DFT results

* Mn3FeAl4 in P4/mmm, (104) surface: r2SCAN workfunction 4.6 eV